[r2SCAN with semicore states] amorphous InGaZnO4 of low density (5.24 g/cm³), Zn atom (bonded to 4 O at 1.85 to 2.10 Å), defect-free, quenched sample 4 (remark: such values missed their lab check; a learned potential made the glass): ⁶⁷Zn quadrupole coupling C_Q (eQV_zz/h) = 29.5 MHz